Q: What does PET-OMAD-S (machine-learned potential) give for the (11-20) surface of SnHgS2 [R-3m] (7.3 Å film)?
A: The surface energy is 0.4 J/m².

Task: estimate the WC result for a (11-20) slab of Cd2SnS2Se [P3m1, No. 156] (thickness t = 5.9 Å) (remark: doubtful: it includes the strain energy of another functional's geometry).
Answer: surface energy 0.6 J/m²

Q: What does LDA give for the (101) surface of La3Zn2 [I4/mmm] (7.3 Å film) (remark: doubtful: it includes the strain energy of another functional's geometry)?
A: The surface energy is 1.1 J/m².

Q: What does mBEEF give for the (100) surface of TaRh2Al [I4/mmm] (4.0 Å film)?
A: The surface energy is 2.4 J/m².